Computed values

When thermal ALD of TiAl on Al-terminated γ-TiAl(110) from Ti(CH3CH(CH3)O)4, then AlCl3, then H2 (doses: 10 Pa for 2 s then 100 Pa for 10 s then 100 Pa for 10 s, with 5 s purges) is calculated with a mean-field microkinetic model on rev-vdW-DF2 (worse than guessing on published processes) (remark: this model missed its lab check; the model has no sink for the precursor's carbon, so any that stays limits growth; saturation is unsure, as dense layers rebuild the surface; etching, with solid C favoured; that may be false, as this functional puts deposition too far uphill; the amount may depend on the film's assumed reach), the net growth per cycle (GPC) of Al at 400 °C is -7.5 atoms/nm² and the net growth per cycle (GPC) of Ti at 400 °C is -7.5 atoms/nm².
When thermal ALD of RuAl on Al-terminated RuAl(100) using RuCl4, AlCl3 and H2 in sequence (doses: 10 Pa for 2 s then 100 Pa for 10 s then 100 Pa for 10 s, with 5 s purges) is calculated with a mean-field microkinetic model on optB88-vdW//rev-vdW-DF2 (worse than guessing on published processes) (remark: this model missed its lab check; growth from the precursor alone may be false; no growth of RuAl; that may be false, as this functional puts deposition too far uphill; not yet steady), the net growth per cycle (GPC) of Al at 200 °C is 0.00 atoms/nm² and the net growth per cycle (GPC) of Ru at 200 °C is 0.045 atoms/nm².
When thermal ALD of NiAl on Al/Ni-terminated NiAl(110) from Ni(EtCp)2, then Al(CH3)3, then H2 (doses: 10 Pa for 2 s then 100 Pa for 10 s then 100 Pa for 10 s, with 5 s purges) is calculated with a mean-field microkinetic model on r2SCAN+rVV10//rev-vdW-DF2 (worse than guessing on published processes) (remark: this model missed its lab check; growth from the precursor alone may be false; the model has no sink for the precursor's carbon, so any that stays limits growth; no growth of NiAl, with solid C favoured; that may be false, as this functional puts deposition too far uphill), the net growth per cycle (GPC) of Al at 100 °C is 0.00 atoms/nm² and the net growth per cycle (GPC) of Ni at 100 °C is 0.00 atoms/nm².
We ran a mean-field microkinetic model on r2SCAN+rVV10//rev-vdW-DF2 (worse than guessing on published processes) on thermal ALD of Al3Sc on Al/Sc-terminated Al3Sc(111) from Sc(acac)3, then Al(CH3)3, then H2 (doses: 10 Pa for 2 s then 100 Pa for 10 s then 100 Pa for 10 s, with 5 s purges, acac: acetylacetonate) (remark: this model missed its lab check; the model has no sink for the precursor's carbon, so any that stays limits growth; saturation is unsure, as dense layers rebuild the surface; no growth of Al3Sc, with solid C favoured; that may be false, as this functional puts deposition too far uphill; not yet steady) and found that its net growth per cycle (GPC) of Al at 200 °C is 0.11 atoms/nm² and its net growth per cycle (GPC) of Sc at 200 °C is 0.00 atoms/nm².
When Al3Ti growth on the Al-terminated Al3Ti(110) surface by thermal ALD with sequential pulses of Ti(N(CH3)2)4 and then AlH(CH3)2 (doses: 10 Pa for 2 s then 100 Pa for 10 s, with 5 s purges) is calculated with a mean-field microkinetic model on optB88-vdW//rev-vdW-DF2 (worse than guessing on published processes) (remark: this model missed its lab check; the model has no sink for the precursor's carbon, so any that stays limits growth; saturation is unsure, as dense layers rebuild the surface; the cycles deposit an excess of the co-reactant's metal, with solid AlN favoured; the co-reactant alone keeps depositing its own metal), the net growth per cycle (GPC) of Al at 100 °C is 110 atoms/nm², the net growth per cycle (GPC) of Ti at 100 °C is 0.0063 atoms/nm², the net growth per cycle (GPC) of Al at 300 °C is 290000 atoms/nm², the net growth per cycle (GPC) of Ti at 300 °C is 0.020 atoms/nm², the net growth per cycle (GPC) of Al at 400 °C is 630000 atoms/nm² and the net growth per cycle (GPC) of Ti at 400 °C is 0.00 atoms/nm².
When the Rh(CH2CHCH2)(CO)2/Al(N(CH3)2)3/H2 thermal ALD process for RhAl on Al/Rh-terminated RhAl(110) (doses: 10 Pa for 2 s then 100 Pa for 10 s then 100 Pa for 10 s, with 5 s purges) is calculated with a mean-field microkinetic model on optB88-vdW//rev-vdW-DF2 (worse than guessing on published processes) (remark: this model missed its lab check; the model has no sink for the precursor's carbon, so any that stays limits growth; self-limited growth, with solid C favoured; not yet steady), the net growth per cycle (GPC) of Al at 100 °C is 0.16 atoms/nm² and the net growth per cycle (GPC) of Rh at 100 °C is 0.15 atoms/nm².
We ran a mean-field microkinetic model on optB88-vdW//rev-vdW-DF2 (worse than guessing on published processes) on the thermal ALD process for Al3Ta with Ta(CH3O)5 as the first precursor and Al(CH3)3 as the second reactant on Al-terminated Al3Ta(110) (doses: 10 Pa for 2 s then 100 Pa for 10 s, with 5 s purges) (remark: this model missed its lab check; the model has no sink for the precursor's carbon, so any that stays limits growth; saturation is unsure, as dense layers rebuild the surface; no growth of Al3Ta, with solid Al2O3 favoured; that may be false, as this functional puts deposition too far uphill; not yet steady) and found that its net growth per cycle (GPC) of Al at 300 °C is 0.00 atoms/nm² and its net growth per cycle (GPC) of Ta at 300 °C is 0.00 atoms/nm².